InBAsP [Pmm2] / LDA / V/N 18.3 Å3/atom